First-principles data

When Zr2At3Cl3 (space group Amm2) is calculated with r²SCAN shifted to the HSE06 gap+SOC, the 589 nm refractive index is 1.79.
When Au1 Gd2 Ge1 (space group Amm2) is calculated with r2SCAN meta-GGA, the electric field gradient (EFG) V_zz at gold nuclei is 20.4 ×10²¹ V/m², the asymmetry parameter η of the Au EFG tensor is 0.66, the absolute value of eQV_zz/h at the gold nucleus is 270 MHz and the highest NQR transition frequency for Au is 144 MHz.
When the 197Au Mössbauer effect in Au1 Ge2 Sr2 (space group C2/m) is calculated with r2SCAN meta-GGA, the nuclear quadrupole splitting of Au is 4.77 mm/s, the electric field gradient (EFG) V_zz at gold nuclei is 44.8 ×10²¹ V/m² and the asymmetry parameter η of the Au EFG tensor is 0.16.
When LiBaPO4 (space group P31c) (at 300 K) is calculated with r2SCAN meta-GGA, the heat-capacity-weighted anharmonic linewidth-to-frequency ratio in percent is 6.5.